DFT results

r2SCAN, for the best-conducting or the mean polarisation gives Zr3AlO (zirconium aluminum oxide) (space group Cmcm, orthorhombic) (remark: above a zero of ε1 at 1.47 eV that is too damped to count) an Epl of the lowest plasmon mode (best-conducting or average polarization) of 16.24 eV.
r2SCAN+rVV10 gives ordered MgTe0.2Se0.8 (space group I-4m2, tetragonal) a bulk modulus B of 48 GPa.
DFT-r2SCAN gives the (100) surface of MnCoB (space group Fmmm) a surface energy per unit area of 2.55 J/m^2.
r2SCAN+rVV10 predicts that BiZn2O2(AsO4) (space group Pnma) has a bulk modulus B of 113 GPa.
phonons alone in r2SCAN, at 300 K predicts that Ru2B3 (space group P63/mmc) has an electron λ_mfp (300 K, r2SCAN) of 30.7 nm.
rev-vdW-DF2 gives Ba2CuO3 (space group Immm) an atomic volume of 17.0 Å³/atom.
DFT-r2SCAN predicts that the (110) surface plane of monoclinic double perovskite MnSr2TeO6 has a surface energy per unit area of 0.93 J/m^2.
DFT-HSE06 gives WMo2O6 (tungsten molybdenum oxide) (space group P42/mnm, tetragonal) a theoretical minimum vertical gap between the valence and conduction bands of 1.28 eV, a theoretical electronic band gap Eg with SOC included of 1.12 eV and a calculated density of 7.56 g/cm^3.
r2SCAN+rVV10 gives Sb5S8 (space group F-43m, cubic) an atomic volume of 27.8 Å³/atom.
DFT-r2SCAN gives the (10-1) surface plane of Sr4SnN4 (strontium tin nitride) (space group C2/c, monoclinic) a surface energy per unit area of 0.86 J/m^2.
DFT-r2SCAN predicts that Ag2ZnSiTe3S (space group Cm) has a lattice contribution to the thermal conductivity along a at 300 K (Boltzmann transport, r2SCAN functional) of 0.97 W/mK, a b-axis lattice thermal conductivity at 300 K from the Boltzmann transport equation with r2SCAN of 0.85 W/mK, a lattice thermal conductivity κL in the c direction at 300 K from the phonon BTE with the r2SCAN functional of 0.77 W/mK, a phonon MFP at 50% of cumulative κL at 300 K from the Boltzmann transport equation with r2SCAN of 18.6 nm, a lattice contribution to the thermal conductivity at 300 K (directional average, single isotope per element, r2SCAN + BTE) of 0.84 W/mK and a four-phonon contribution to the total scattering rate of heat-carrying phonons at 300 K (BTE, r2SCAN) of 23.5 %.
AMSET without the carriers' screening of phonons (r2SCAN's bands fitted to HSE06's, with spin-orbit coupling) gives Ce3Pt3Sb4 (space group I-43d) a Fröhlich scattering fraction for electrons in the impurity-free crystal at 600 K of 93 %, a thermoelectric power factor (PF) anisotropy ratio, best/worst axis, with electron doping optimised for the best axis (AMSET, T = 600 K) of 1.0, a maximum n-type power factor along the best axis at 600 K (AMSET) of 7.6 μW/(cm K²), an electrical conductivity σ calculated with AMSET for 10¹⁹ cm⁻³ electron doping at 600 K of 13 S/cm and a μn from AMSET at 600 K and 10¹⁹ electrons/cm³ of 4 cm2/V·s.